At the r²SCAN+rVV10 level, the ligand transfer F* + SiHCl(CH3)2 → H* + SiFCl(CH3)2, which hands H to a top Li atom (originally bonded to 5 F) on LiF(100) slab (1.18 nm² supercell) (remark: the saddle may be that of another motion) shows a q_Bader(Li, reacting atom) at the TS of 0.90 e, a q_Bader(F, reacting atom) at the TS of -0.92 e, a q_Bader(Si, reacting atom) at the TS of 3.05 e and a q_Bader(H, reacting atom) at the TS of -0.80 e.